Computed values

1. trigonal CaLi2S2 (space group P-3m1, no. 164): r2SCAN+rVV10 formation energy -1.90 eV/atom
2. tetragonal LaI2F (space group I4/m, no. 87): r2SCAN+rVV10 formation energy -2.63 eV/atom
3. orthorhombic Sn3Pb5La2 (space group Cmmm, no. 65): r²SCAN formation energy -0.34 eV/atom
4. monoclinic VLiO3 (space group C2/c, no. 15): r2SCAN+U formation energy -2.42 eV/atom
5. monoclinic Cu2SrSiSe4 (space group C2, no. 5): r2SCANh formation energy -0.90 eV/atom
6. monoclinic SnSi23O48 (space group C2/m, no. 12): r2SCAN0 formation energy -2.89 eV/atom
7. monoclinic AlZn6AgTe2S6 (space group Cm, no. 8): r²SCAN formation energy -0.81 eV/atom
8. rhombohedral InScS2 (space group R-3m, no. 166): r2SCAN+rVV10 formation energy -1.51 eV/atom
9. monoclinic V3La2K3O12 (space group C2/c, no. 15): r²SCAN formation energy -2.94 eV/atom
10. hexagonal TiHf11Mg11NaB48 (space group P6/mmm, no. 191): GGA-PBEsol formation energy -0.56 eV/atom
11. hexagonal HfC (space group P6_3/mmc, no. 194): r²SCAN formation energy -0.83 eV/atom; vs experiment: HfC (B1, Fm-3m): formation enthalpy -230.3 kJ/mol (298 K)
12. triclinic W8AgCa5Ba2O32 (space group P1, no. 1): r2SCAN+U+rVV10 formation energy -2.62 eV/atom
13. orthorhombic SnBa3O4 (space group Pmn2_1, no. 31): HSE formation energy -2.26 eV/atom
14. ScHf2N2 (space group Immm): r²SCAN formation energy -1.59 eV/atom
15. orthorhombic RhSbTe (space group Pnma, no. 62): r²SCAN formation energy -0.45 eV/atom
16. triclinic V8Hf3BaO24 (space group P-1, no. 2): HSE formation energy -2.85 eV/atom